DFT results

Task: estimate the HSE06 ΔSCF on r2SCAN+rVV10 geometries result for a surface Hf atom (bonded to 6 O; 1.5 Å below the adsorbate-free surface's top heavy atom) beside reacted Zr(NMe2)4 (turned into C8H26N4Zr (with H2 from the slab, on O)) on hydroxylated monoclinic HfO2(001), with 7.6 bridging OH per nm² (coverage 0.95 per nm²) (remark: its lab check passed, but had no case like this; other products may be lower; less sure for a transition metal in a compound).
Answer: Hf 4f7/2 binding energy shift relative to the substrate peak -0.32 eV

Task: estimate the r2SCAN ΔSCF on r2SCAN+rVV10 geometries result for a Hf atom (in C6H17HfN2S; bonded to 2 N and S, and to 2 O of the surface) of the adsorbed product of the step O-Hf(NEtMe)3* + H2S → O-Hf(NEtMe)2(SH)* + HNEtMe (earlier: Hf(NEtMe)4 binds at O-H and loses NEtMe as HNEtMe) on α-cristobalite SiO2(101) with 4.9 single silanols per nm² (coverage 0.61 per nm²) (remark: not checked against measurements; the product may have lower forms; less sure for a transition metal in a compound).
Answer: ΔEB(Hf 4f7/2) relative to Hf with 4 N nearest neighbors in gas-phase Hf(NEtMe)4 0.90 eV, initial-state contribution to the Hf 4f7/2 core-level shift relative to Hf bonded to 4 N in gaseous Hf(NEtMe)4 1.32 eV and core-hole screening contribution to the Hf 4f7/2 BE shift, referenced to Hf bonded to 4 N in gaseous tetrakis(ethylmethylamino)hafnium -0.42 eV